Formula	Theory	Remark	Result
melt-quenched amorphous C-Si (47 at.% Si, balance C, mass density 2.406 g cm⁻³)	r2SCAN+rVV10	a learned potential made the glass; the glass is under strong stress; this method failed its lab check; its conductivities tend to be low	Allen-Feldman thermal conductivity at 100 K 0.463 W/m-K; Allen-Feldman thermal conductivity at 150 K 0.726 W/m-K; Allen-Feldman thermal conductivity at 200 K 0.909 W/m-K; Allen-Feldman thermal conductivity at 250 K 1.03 W/m-K; Allen-Feldman thermal conductivity at 400 K 1.22 W/m-K; Allen-Feldman thermal conductivity at 500 K 1.28 W/m-K
melt-quenched amorphous Se0.52Sb0.28Ge0.1S0.1	r2SCAN+rVV10	a learned potential made the glass; this method failed its lab check; its conductivities tend to be low	Allen-Feldman thermal conductivity at 600 K 0.156 W/m-K
melt-quenched amorphous hafnium lanthanum silicon oxynitride (La/(Hf+La+Si) = 0.23, Si/(Hf+La+Si) = 0.07, N/(N+O) = 0.43)	r2SCAN+rVV10	a learned potential made the glass; this method failed its lab check; its conductivities tend to be low	Allen-Feldman thermal conductivity at 100 K 0.382 W/m-K; Allen-Feldman thermal conductivity at 150 K 0.509 W/m-K; Allen-Feldman thermal conductivity at 200 K 0.606 W/m-K; Allen-Feldman thermal conductivity at 250 K 0.675 W/m-K; Allen-Feldman thermal conductivity at 400 K 0.788 W/m-K; Allen-Feldman thermal conductivity at 500 K 0.823 W/m-K
melt-quenched amorphous silicon calcium oxynitride (Ca/(Si+Ca) = 0.14, N/(N+O) = 0.59)	r2SCAN+rVV10	a learned potential made the glass; this method failed its lab check; its conductivities tend to be low	Allen-Feldman thermal conductivity at 600 K 1.34 W/m-K